First-principles data

Task: estimate the r2SCAN+rVV10 result for SmCuAsO (P4/nmm, No. 129).
Answer: reflectance difference between polarizations at 1064 nm 71 points